Q: What does PET-OMat-S (machine-learned potential) give for ordered Sn₀.₁₂₅Ge₀.₆₂₅Si₀.₂₅ (#25)?
A: The lowest q = 0 optical phonon frequency ν_opt (minus sign if imaginary) is 67.37 cm^-1.